DFT results

According to PBEsol on HSE06 geometries, substitutional Mg on the Si site in 3C-SiC (space group F-43m) (3C polytype, charge +1, spin 3/2, about Td symmetry, nucleus: Si with 4 C at 1.88 to 1.89 Å, 3.42 Å from the atom with the most spin, mean of 12 alike) has a net unpaired spin inside the atomic Voronoi polyhedron of 0.000 electrons. According to r²SCAN+rVV10, the band of the torsion of OH bonded to Si (one mode per cell) at the reacting site after the step O-Ru(C5H5)* + H2O → O-Ru(OH)* + CpH (earlier: RuCp2 binds at O-H and loses Cp as CpH) on OH-terminated α-cristobalite SiO2(101) with 4.9 single Si-OH groups per nm² (1.6 nm² surface cell) (remark: such values missed their lab check in r2SCAN+rVV10; the product may have lower forms) has a harmonic wavenumber of 787 cm^-1 and a harmonic wavenumber after deuteration (H → D) of 560 cm^-1. According to DFT (r2SCAN), the Mn_Co + N_i defect complex in Co (space group Fm-3m) (1.91 Å pair in a 108-site cell, 4 host atoms common to both first shells, N–Co coordination number 5) has a shortest N-Co interatomic distance of 1.84 Å. According to optB86b-vdW on r²SCAN geometries, vanadium diffusion by exchange with a vacancy in OsAl (space group Pm-3m) (initial configuration V on Os site plus V(Os), ground-state pair has V shifted to the Al site) (remark: not checked against measurements; the host rearranges differently round the pair and the lone vacancy) has a solute–vacancy binding enthalpy at 0 K (positive when the pair is bound) of 0.61 eV.